formula; space group; theory; direct absorption edge (α = 1 μm⁻¹) [eV]; calculated E_onset − E_g [eV]; direct absorption edge (α = 10 μm⁻¹) [eV]; α at 589 nm (direct transitions only) [per μm]; limiting efficiency of a 0.5-micrometre-thick solar cell based on the direct absorption spectrum [%]
rhombohedral BaMn(BO₃)₂; R-3; r2SCAN+U shifted to the HSE06 gap; 3.54; 0.12; 3.58; 0.00; 1.1
Li2EuHfF8; I-4; r2SCAN shifted to the HSE06 gap; 3.21; 0.02; 3.24; 0.00; 1.1
monoclinic Fr₂NaCoF₆; C2/m; r2SCAN+U shifted to the HSE06 gap; 4.44; 0.47; 5.01; 0.00; 0.0
monoclinic C₃H₄N₂O₂; C2/c; r2SCAN+rVV10 shifted to the HSE06 gap; 5.78; 0.22; 6.06; 0.00; 0.0